Computed values

Fe2YGeP (I4mm); PBEsol; average DOS within approximately ±0.2 eV of the Fermi level 0.588 states/eV per atom